{"formula": "A15 V3Ir", "sg": "Pm-3n", "case": "ε_biax = -1.2% in the (110) plane", "xc": "r2SCAN", "volumetric mass density [g/cm^3]": 10.76, "average nearest-neighbour interatomic distance [Å]": 2.434, "distance from vanadium to the closest atom in its first coordination shell [Å]": 2.352, "first-shell V bond distance (max.) [Å]": 2.931, "strain perpendicular to the (110) plane [%]": 0.999}
{"formula": "TiCoNi4Al8", "sg": "P2/m", "xc": "r2SCAN", "volumetric mass density [g/cm^3]": 4.864, "average nearest-neighbour interatomic distance [Å]": 2.434, "lattice parameter a [Å]": 7.027, "unit-cell edge length b [Å]": 4.054, "lattice parameter c [Å]": 7.136, "lattice angle β of the conventional cell [deg]": 110.6}
{"formula": "Sc6Cu2Ga3Sn", "sg": "I4mm", "xc": "r2SCAN", "volumetric mass density [g/cm^3]": 5.337, "average nearest-neighbour interatomic distance [Å]": 2.860, "lattice parameter a [Å]": 4.611, "lattice parameter c [Å]": 21.21, "average Cu-site bond length (8 nearest neighbors) [Å]": 2.801}
{"formula": "Cu4Co3IrTe8", "sg": "R-3m", "xc": "r2SCAN", "volumetric mass density [g/cm^3]": 6.978, "average nearest-neighbour interatomic distance [Å]": 2.483, "lattice parameter a [Å]": 7.755, "lattice parameter c [Å]": 22.54, "average Cu-site bond length (2 nearest neighbors) [Å]": 2.448}
{"formula": "CoIr3", "sg": "Pm-3m", "case": "ε_biax = -2.4% in the (001) plane", "xc": "r2SCAN", "volumetric mass density [g/cm^3]": 20.29, "average nearest-neighbour interatomic distance [Å]": 2.600, "distance from iridium to the closest atom in its first coordination shell [Å]": 2.600, "first-shell Ir bond distance (max.) [Å]": 2.661, "strain perpendicular to the (001) plane [%]": 2.126}
{"formula": "Sr2RuSe4", "sg": "I4/mmm", "xc": "r2SCAN", "volumetric mass density [g/cm^3]": 5.328, "average nearest-neighbour interatomic distance [Å]": 2.658, "lattice parameter a [Å]": 4.776, "lattice parameter c [Å]": 16.18, "mean first-shell distance ⟨R⟩ for the Se site [Å]": 2.479}
{"formula": "Rn", "sg": "P6_3/mmc", "xc": "HSE06+D3", "volumetric mass density [g/cm^3]": 4.794, "average nearest-neighbour interatomic distance [Å]": 4.773, "lattice parameter a [Å]": 4.774, "lattice parameter c [Å]": 7.793}
{"formula": "Cd2BiPO6", "sg": "Cmc2_1", "xc": "HSE06", "volumetric mass density [g/cm^3]": 6.868, "average nearest-neighbour interatomic distance [Å]": 1.880, "lattice parameter a [Å]": 8.599, "unit-cell edge length b [Å]": 11.39, "lattice parameter c [Å]": 5.539, "average Cd-site bond length (7 nearest neighbors) [Å]": 2.471}
{"formula": "NiPdSi2", "sg": "Pmc2_1", "xc": "r2SCAN", "volumetric mass density [g/cm^3]": 6.890, "average nearest-neighbour interatomic distance [Å]": 2.328, "lattice parameter a [Å]": 3.376, "unit-cell edge length b [Å]": 5.887, "lattice parameter c [Å]": 5.366, "average Ni-site bond length (10 nearest neighbors) [Å]": 2.525}
{"formula": "ordered Ga0.2Al0.8P0.2As0.8", "sg": "Imm2", "xc": "r2SCAN", "volumetric mass density [g/cm^3]": 3.778, "average nearest-neighbour interatomic distance [Å]": 2.433, "lattice parameter a [Å]": 3.984, "unit-cell edge length b [Å]": 3.985, "lattice parameter c [Å]": 28.14, "average Ga-site bond length (4 nearest neighbors) [Å]": 2.451}
{"formula": "AsSb", "sg": "P6_3mc", "xc": "r2SCAN+D3(BJ)", "volumetric mass density [g/cm^3]": 5.221, "average nearest-neighbour interatomic distance [Å]": 2.660, "lattice parameter a [Å]": 4.875, "lattice parameter c [Å]": 6.079, "shortest Sb–X distance (X any atom) [Å]": 2.660, "experimental value": "AsSb (allemontite, R-3m): density = 6 g/cm³"}
{"formula": "Si3ZrO8", "sg": "P-42m", "xc": "PBEsol", "volumetric mass density [g/cm^3]": 4.319, "average nearest-neighbour interatomic distance [Å]": 1.703, "lattice parameter a [Å]": 4.445, "lattice parameter c [Å]": 5.906, "average Si-site bond length (4 nearest neighbors) [Å]": 1.689}
{"formula": "In8N3As4Sb", "sg": "P3m1", "xc": "r2SCAN", "volumetric mass density [g/cm^3]": 5.980, "average nearest-neighbour interatomic distance [Å]": 2.389, "lattice parameter a [Å]": 4.048, "lattice parameter c [Å]": 27.05}
{"formula": "C7H5Cl2NO2", "sg": "P-1", "xc": "r2SCAN+D3(BJ)", "volumetric mass density [g/cm^3]": 1.782, "average nearest-neighbour interatomic distance [Å]": 1.219, "lattice parameter a [Å]": 3.710, "unit-cell edge length b [Å]": 8.239, "lattice parameter c [Å]": 13.37, "mean first-shell distance ⟨R⟩ for the Cl site [Å]": 1.730}
{"formula": "Ti3TaCo4Cu4", "sg": "Pmm2", "xc": "PBEsol", "volumetric mass density [g/cm^3]": 9.107, "average nearest-neighbour interatomic distance [Å]": 2.519, "lattice parameter a [Å]": 3.514, "unit-cell edge length b [Å]": 3.756, "lattice parameter c [Å]": 11.25, "average Cu-site bond length (12 nearest neighbors) [Å]": 2.595}
{"formula": "D022 tantalum trialuminide", "xc": "r2SCAN", "volumetric mass density [g/cm^3]": 6.959, "average nearest-neighbour interatomic distance [Å]": 2.711, "lattice parameter a [Å]": 3.834, "lattice parameter c [Å]": 8.501, "average Ta-site bond length (12 nearest neighbors) [Å]": 2.812, "experimental value": "density = 7.02 g/cm³ (298 K), a = 3.842, c = 8.553 Å (D022)"}